Relaxed structures from a DFT study of an ordered alloy with Ga on 1 of 2 Al sites in AlN (P63mc); wurtzite structure, neutral AlGaN2 cell of symmetry P3m1, Ga fills whole (0001) planes, in shear on (10-10) along [-12-10]

They can include metastable forms, forms that only their symmetry keeps from distorting, and reference structures, such as a clean host or a free molecule. Many lattices were held, and may come from another functional.

The crystal with its guest (AlGaN2), relaxed in r2SCAN with the lattice free:
{"group": "P3m1", "cell": {"a": 3.144, "c": 5.096}, "sites": [["Al", "1a", 0, 0, 0.4983], ["Ga", "1c", "2/3", "1/3", 0.0003], ["N", "1a", 0, 0, 0.8696], ["N", "1c", "2/3", "1/3", 0.3858]]}
